Simulation summary

Ra(N3)2 (space group P21/m, No. 11) | HSE | calculated direct gap Eg^dir 5.22 eV
LiCdCl3 (space group R-3m, No. 166) | HSE | calculated direct gap Eg^dir 4.60 eV
AgInBr2 (space group Cmcm, No. 63) | HSEsol | calculated direct gap Eg^dir 2.48 eV | density ρ 5.17 g/cc | energy above the lowest-energy combination of other phases 136 meV per atom
Li2PbGeS4 (space group I-42m) | HSE | calculated direct gap Eg^dir 3.10 eV
NaGaSi2N4 (space group Pc, No. 7) | HSE | calculated direct gap Eg^dir 4.29 eV
Pb2TeBr2 (space group R-3m, No. 166) | vdW-DF-cx | calculated direct gap Eg^dir 1.67 eV
BaPbO2 (space group Pmn21, No. 31) | HSE | calculated direct gap Eg^dir 3.05 eV
Cs3RbMo2O8 (space group P-3m1, No. 164) | HSE | calculated direct gap Eg^dir 6.28 eV | density ρ 4.07 g/cc | energy above the lowest-energy combination of other phases -1 meV per atom
P4O6F6 (space group R3) | r2SCAN+D4 | calculated direct gap Eg^dir 5.50 eV
LiMn2N2 (space group Pc, No. 7) | r²SCAN | calculated direct gap Eg^dir 0.35 eV
K2NaAlP2 (space group Ibam) | HSE | calculated direct gap Eg^dir 2.64 eV
KSb (space group P21/c, No. 14) | HSE | calculated direct gap Eg^dir 1.26 eV; vs lab value: band gap 0.9 eV